First-principles data

We ran LAK on r²SCAN geometries on an In atom (bonded to 5 O; 2.52 Å from the defect) at an O vacancy holding one H (charge +1; as H on metal; the missing O was bonded to 3 In and 1 Zn; nearest metals Zn at 2.1 Å, In at 2.1 Å, In at 2.6 Å, In at 2.8 Å and Ga at 3.0 Å) in InGaZnO$_4$ in the amorphous state (remark: such values missed their lab check, which had only other elements; a learned potential made the glass; the structure isn't a minimum in HSE06) and found that its quadrupole coupling C_Q of ¹¹⁵In is -312 MHz. We ran r2SCAN on an In atom (bonded to 6 O; 3.98 Å from the defect) at an O vacancy holding one H (charge -1; as H on metal; the missing O was bonded to 2 In and 1 Ga; nearest metals In at 1.7 Å, In at 1.8 Å, In at 2.1 Å, In at 3.0 Å and In at 3.6 Å) in amorphous multicomponent oxide with In, Ga and Zn cations in a mole ratio of 4:1:1 (remark: such values missed their lab check, which had only other elements; a learned potential made the glass; it may ionize in a larger cell; metals trap two of the electrons, and in HSE06 such forms are almost never as stable as charge +1) and found that its quadrupole coupling C_Q of ¹¹⁵In is 166 MHz and its field-gradient asymmetry η is 0.85. We ran LAK on r²SCAN geometries on an In atom (bonded to 5 O; 3.60 Å from the defect) at an O vacancy holding one H (charge -1; as H on metal; the missing O was bonded to 3 In and 1 Zn; nearest metals In at 1.7 Å, Zn at 2.1 Å, In at 2.5 Å, In at 2.6 Å and In at 3.4 Å) in amorphous multicomponent oxide with In, Ga and Zn cations in a mole ratio of 5:1:3 (remark: such values missed their lab check, which had only other elements; a learned potential made the glass; it may ionize in a larger cell; metals trap two of the electrons, and in HSE06 such forms are almost never as stable as charge +1) and found that its quadrupole coupling C_Q of ¹¹⁵In is -172 MHz. When an In atom (bonded to 5 O at 2.07 to 2.32 Å) in non-crystalline In-Zn oxide of metal composition In:Zn = 1:1 (defect-free, quenched sample 3) is calculated with LAK on r²SCAN geometries (remark: such values missed their lab check, which had only other elements; a learned potential made the glass), the quadrupole coupling C_Q of ¹¹⁵In is 183 MHz.